PBEsol gives Ce5Si3 (space group I4/mcm) a density of states within about 0.4 eV of the Fermi level of 3.271 states/eV per atom, a spin polarisation near the Fermi level of 34.93 % and a largest spin moment on one atom of 0.571 μB.
PBEsol predicts that the V_Sc^{×} defect in Rh6IrSc (space group Fm-3m) (cell size N_atoms = 32) has a density of states within about 0.4 eV of the Fermi level of 0.987 states/eV per atom.
HSE06 gives a neutral Au interstitial in Mg5AuZn2 (space group Fmmm) (32-atom cell) a density of states within about 0.4 eV of the Fermi level of 0.268 states/eV per atom.
r2SCAN gives the Mo_Mn defect in AgAu4Mn (space group P4/mmm) (1 out of 4) (remark: not the ground state) a density of states within about 0.4 eV of the Fermi level of 0.356 states/eV per atom, a spin polarisation near the Fermi level of 0.46 %, a net spin moment of the cell of 16.49 μB and a largest spin moment on one atom of 4.380 μB.
AM05 gives SnSc4C2Se (space group P-6m2) a density of states within about 0.4 eV of the Fermi level of 0.264 states/eV per atom.
r2SCAN gives the Nb_Ta defect (10-fold site) in Ni3Ta2 (space group P4/nmm) (1 out of 16) a density of states within about 0.4 eV of the Fermi level of 0.471 states/eV per atom.
r2SCAN predicts that the W_Sn^{×} defect (site 2 of 2) in Sn3Pd12W (space group P4/mmm) (cell size N_atoms = 32) has a density of states within about 0.4 eV of the Fermi level of 0.668 states/eV per atom.
PBEsol predicts that the V_As^{×} defect in Cu3AsTe4 (space group I-42m) (cell size N_atoms = 32) has a density of states within about 0.4 eV of the Fermi level of 0.551 states/eV per atom.
N12 gives the H_i^{×} defect in CoIr5Mg2B2 (space group P4/mbm) (cell size N_atoms = 40) a density of states within about 0.4 eV of the Fermi level of 0.576 states/eV per atom, a spin polarisation near the Fermi level of -30.17 %, a net spin moment of the cell of 9.032 μB and a largest spin moment on one atom of 1.695 μB.
PBEsol predicts that TiCo6P4 (space group P-6m2) has a density of states within about 0.4 eV of the Fermi level of 0.796 states/eV per atom.
PBEsol gives Pt2NiCuAl6 (space group Cm) a density of states within about 0.4 eV of the Fermi level of 0.209 states/eV per atom.
vdW-DF3-opt1 predicts that Bi substituting for Zr in ZrTiTe4 (space group P2/m) (1 in 4) has a density of states within about 0.4 eV of the Fermi level of 0.385 states/eV per atom.
vdW-DF3-opt1 gives the Se_Te defect in PdTe2 (space group P-3m1) (1 out of 36) a density of states within about 0.4 eV of the Fermi level of 0.499 states/eV per atom.
AM05 predicts that the Ga_B defect (7-fold site) in NiB4 (space group R-3m) (1 out of 52) has a density of states within about 0.4 eV of the Fermi level of 0.177 states/eV per atom.
TM gives the Ge_Pd^{×} defect (site 1 of 5) in Ag3Pd12Ge (space group P4/mmm) (cell size N_atoms = 32) a density of states within about 0.4 eV of the Fermi level of 0.815 states/eV per atom.
PBEsol gives AlTi4 (space group C2/c) (remark: doubtful: the average over energy may be far from the value at the Fermi level itself, and can even change the other way) a density of states within about 0.4 eV of the Fermi level of 1.299 states/eV per atom.
HSE06 gives Ta8PdIr23 (space group P4/mmm) a density of states within about 0.4 eV of the Fermi level of 0.245 states/eV per atom.
r2SCAN-L predicts that Cu2AuPd5 (space group I4/mmm) has a density of states within about 0.4 eV of the Fermi level of 0.879 states/eV per atom.
GAM gives Hf substituting for Ti in ZrTi2N (space group Cmmm) (1 in 18) a density of states within about 0.4 eV of the Fermi level of 0.591 states/eV per atom.
PBEsol predicts that MoW3 (space group Fm-3m) (remark: doubtful) has a density of states within about 0.4 eV of the Fermi level of 0.566 states/eV per atom.
HSE06 predicts that Zn substituting for Ga in Nb5GaSb2 (space group C2/c) (1 in 4) has a density of states within about 0.4 eV of the Fermi level of 0.388 states/eV per atom.
r2SCAN gives CuPd2Sc (space group P4/mmm) a density of states within about 0.4 eV of the Fermi level of 0.361 states/eV per atom.
PBEsol gives the Mg_Al defect in AlNb2C MAX phase (space group P63/mmc) (x_Mg = 12.5%) a density of states within about 0.4 eV of the Fermi level of 0.378 states/eV per atom.
MS0 gives Ni3Co8Fe (space group P-31m) a density of states within about 0.4 eV of the Fermi level of 0.738 states/eV per atom, a spin polarisation near the Fermi level of -50.62 % and a largest spin moment on one atom of 2.791 μB.